| Formula | Case | Theory | Result |
|---|---|---|---|
| an adlayer of SiH on Si-terminated ZrSi2(021) (axes c < a < b) | 0.92 nm² cell | rev-vdW-DF2 | work function at an adsorbate density of 1.1 nm⁻² 4.78 eV; q$_{Bader}$ per adsorbate (average, 1.1 nm⁻²) -0.32 e; work function at an adsorbate density of 6.6 nm⁻² 4.39 eV; q$_{Bader}$ per adsorbate (average, 6.6 nm⁻²) -0.16 e; work function at an adsorbate density of 8.7 nm⁻² 4.41 eV; q$_{Bader}$ per adsorbate (average, 8.7 nm⁻²) -0.13 e |
| layer of OH adsorbed on the nickel/silicon-terminated (010) face of NiSi (indexed with b < a < c) | 1.16 nm² surface supercell | rev-vdW-DF2 | work function at an adsorbate density of 0.9 nm⁻² 4.79 eV; q$_{Bader}$ per adsorbate (average, 0.9 nm⁻²) -0.82 e; work function at an adsorbate density of 6.9 nm⁻² 5.00 eV; q$_{Bader}$ per adsorbate (average, 6.9 nm⁻²) -0.80 e |